Computed values

Calculations on monoclinic Ti2CuSi2 (space group C2/m) with isotropic Eliashberg theory in r2SCAN yield a superconducting temperature by isotropic Eliashberg theory of 0.0 K.
In experiments on Tl2O3 (Ia-3), the band gap is 1.4 eV. In experiments on Tl2O3 (Mn2O3 type (D5_3), Ia-3), the density is 10.038 g/cm³ (273 K). With r2SCANh, we obtain for cubic Tl2O3 (space group Ia-3) (treated as non-magnetic) a calculated least direct gap of 0.17 eV and a density of 10.35 g/cm³.